Computed values

- amorphous In-Ga-Zn oxide (In:Ga:Zn = 3:2:1), Ga atom (neighbours O at 1.82, 1.85 and 1.87 Å; nearest metal In at 3.01 Å; 1.54 Å from the defect) with the most spin in its sphere at an O vacancy (charge +1; the missing O was bonded to 3 In and 1 Ga; nearest metals Ga at 1.5 Å, In at 1.9 Å, In at 2.3 Å, In at 2.9 Å and Ga at 3.7 Å): r²SCAN (remark: not checked against measurements; a learned potential made the glass; this method's Ga and In couplings were 30 to 70% too small in two measured radicals; the isotropic part lacks core polarization; this form is never the stable one in HSE06) A_iso(⁶⁹Ga) 899 MHz, smallest-magnitude principal value of the ⁶⁹Ga hyperfine tensor 843 MHz, principal ⁶⁹Ga hyperfine coupling constant of intermediate magnitude 848 MHz, ⁶⁹Ga HFC tensor principal value of greatest magnitude 1006 MHz
- m-phase HfO2(001) on an amorphous SiO2 layer, O atom (bonded to 2 Hf at 1.92 to 1.94 Å with an angle of 154°; 0.6 Å into the monoclinic HfO2 from the interface) in a stack: HSE06 (remark: one small model of the interface) IAO partial charge on O in the ground state -0.69 e